Simulation summary

1. CsRbGeTeS2 [No. 12]: r²SCAN + SOC valence spin splitting 0.00 meV, valence spin splitting coefficient α 0.00 eV Å, conduction spin splitting 0.00 meV, conduction spin splitting coefficient α 0.00 eV Å